When Cu2CdSnTeSe3 (space group Cm) is calculated with HSE06+SOC, the mean electron effective mass is 0.09 electron masses. When C6H10N4O4 (space group P-1) is calculated with r2SCAN+rVV10, the mean electron effective mass is 2.30 electron masses. We ran r2SCAN+rVV10 on C14H15NO4 (space group P-1) and found that its mean electron effective mass is 17.00 electron masses. We ran DFT (r2SCAN) on Na3AgNp3S8 (space group R-3m) and found that its mean electron effective mass is 14.00 electron masses. We ran r2SCAN+U on La2CoRuO8 (space group P-1) and found that its mean electron effective mass is 1.40 electron masses. When EuCuScS3 (space group Cmcm) is calculated with DFT (r2SCAN), the mean electron effective mass is 1.10 electron masses. When K2TlBiCl6 (space group R3) is calculated with r2SCAN+rVV10, the mean electron effective mass is 1.50 electron masses. When RbK2Bi (space group P-6m2) is calculated with r2SCAN+rVV10, the mean electron effective mass is 0.12 electron masses. We ran r2SCAN+rVV10 on CeScI6 (space group P-31m) and found that its mean electron effective mass is 11.00 electron masses. When InI2F (space group Immm) is calculated with r2SCAN+rVV10, the mean electron effective mass is 0.46 electron masses. When Fr2LiAcBr6 (space group Fm-3m) is calculated with r2SCAN+rVV10, the mean electron effective mass is 0.32 electron masses. We ran DFT (r2SCAN) on K4RuH6 (space group R-3c) and found that its mean electron effective mass is 0.57 electron masses. When Pd2HfF8 (space group C2/m) is calculated with DFT (r2SCAN), the mean electron effective mass is 7.30 electron masses. When CsAgCu2S2 (space group C2/m) is calculated with r2SCAN+rVV10, the mean electron effective mass is 0.50 electron masses. When Ca4Bi2S (space group I4/mmm) is calculated with r2SCAN+rVV10, the mean electron effective mass is 0.38 electron masses. When CaFeO3 (space group P-1) is calculated with r2SCAN+U, the mean electron effective mass is 3.60 electron masses. When Ga4NbO8 (space group C2/m) is calculated with DFT (r2SCAN), the mean electron effective mass is 6.10 electron masses. When Ca2MgReN4 (space group Pmn2_1) is calculated with DFT (r2SCAN), the mean electron effective mass is 2.40 electron masses. We ran r2SCAN+rVV10 on Li(H2Se)(SeH) (space group C2/m) and found that its mean electron effective mass is 0.47 electron masses. When Ba3Zr2Se7 (space group I4/mmm) is calculated with r2SCAN+rVV10, the mean electron effective mass is 0.25 electron masses. When CmMnPO (space group P4/nmm) is calculated with DFT (r2SCAN), the mean electron effective mass is 3.70 electron masses. We ran DFT (r2SCAN) on Cs2SrSnO4 (space group I-4) and found that its mean electron effective mass is 0.43 electron masses. We ran r2SCAN+rVV10 on KHg(CN)2Cl·H2O (space group Pnma) and found that its mean electron effective mass is 0.75 electron masses. When Mg(H2PO4)2·4H2O (space group P-1) is calculated with r2SCAN+rVV10, the mean electron effective mass is 0.51 electron masses. We ran r2SCAN+rVV10 on C10H10F6N2O4 (space group P2_1/c) and found that its mean electron effective mass is 6.40 electron masses. We ran r2SCAN+rVV10 on Hg5I2 (space group C2/m) and found that its mean electron effective mass is 0.10 electron masses. We ran r2SCAN+U on NiCr2Ti3(PO4)6 (space group P1) and found that its mean electron effective mass is 25.00 electron masses. We ran r2SCAN+rVV10 on KCaBiCl6 (space group P-31c) and found that its mean electron effective mass is 3.00 electron masses. When CaSn2Te3 (space group P-3m1) is calculated with r2SCAN+rVV10, the mean electron effective mass is 0.28 electron masses. When CrBr2F2 (space group Cmmm) is calculated with r2SCAN+U+rVV10, the mean electron effective mass is 0.11 electron masses. We ran DFT (r2SCAN) on Ba2Ti6O11N2 (space group Cm) and found that its mean electron effective mass is 5.30 electron masses. When KAgPdF6 (space group P312) is calculated with DFT (r2SCAN), the mean electron effective mass is 11.00 electron masses.